Computed values

| crystal | symmetry | case | method | result | experimental value |
|---|---|---|---|---|---|
| tetragonal ordered Hf0.5Ti0.5C | P4/mmm | manganese at the titanium position (MnTi), 25% Mn | PBEsol | cell parameter a 3.152 angstrom; c 4.431 angstrom; mean distance between the dopant and its 6 nearest neighbours 2.205 angstrom; volume change per atom -1.393 % | - |
| cubic PtPdSi | F-43m | silver at the palladium position (AgPd), 1 in 8 | PBE | cell parameter a 5.750 angstrom; mean distance between the dopant and its 4 nearest neighbours 2.548 angstrom; volume change per atom 1.014 % | - |
| trigonal InGa3Al2P6 | P3m1 | silicon at the gallium position (SiGa) (site 2 of 3), 16.7% Si | PBE | cell parameter a 3.948 angstrom; c 19.22 angstrom; mean distance between the dopant and its 4 nearest neighbours 2.331 angstrom; volume change per atom -0.517 % | - |
| NiFe | P-6m2 | - | PBEsol | cell parameter a 2.471 angstrom; c 4.058 angstrom | - |
| GaAlB2N4 | P3m1 | - | PBEsol | cell parameter a 2.862 angstrom; c 9.461 angstrom; mass density 4.315 g cm⁻³; mean nearest-neighbour distance 1.646 angstrom; shortest interatomic distance d_min 1.508 angstrom | - |
| rock-salt barium sulfide | - | nitrogen at the sulfur position (NS), 12.5% N | PBE | cell parameter a 6.357 angstrom; mean distance between the dopant and its 6 nearest neighbours 3.082 angstrom; volume change per atom -3.314 % | - |
| trigonal In3NPAs | P3m1 | carbon at the nitrogen position (CN), 1 in 4 | PBE | cell parameter a 4.011 angstrom; c 10.20 angstrom; mean distance between the dopant and its 4 nearest neighbours 2.302 angstrom; volume change per atom -0.308 % | - |
| PbSb2O6 | P-31m | W substituting for Sb, 1 in 12 | r²SCAN | cell parameter a 5.327 angstrom; c 5.381 angstrom; mean distance between the dopant and its 6 nearest neighbours 1.968 angstrom; volume change per atom -0.170 % | - |
| BiSbTe3 | P21/m | - | PBE+D3(BJ) | cell parameter a 7.488 angstrom; b-axis lattice constant 4.319 angstrom; c 10.34 angstrom; mass density 7.301 g cm⁻³; mean nearest-neighbour distance 3.028 angstrom; ∠(a, c) of the conventional cell 103.9 deg | - |
| trigonal Al6PAs5 | P3m1 | - | PBEsol | cell parameter a 3.992 angstrom; c 19.56 angstrom | - |
| wurtzite cadmium sulphide | P63mc | - | PBEsol | cell parameter a 4.118 angstrom; c 6.703 angstrom; mass density 4.874 g cm⁻³; mean nearest-neighbour distance 2.518 angstrom; shortest interatomic distance d_min 2.518 angstrom | a = 4.137 Å (hexagonal), density 4.8 g/cm³ (greenockite, specific gravity of mineral) |
| monoclinic ordered AlP0.25As0.75 | Cm | - | PBE | cell parameter a 13.90 angstrom; b-axis lattice constant 8.025 angstrom; c 6.948 angstrom | - |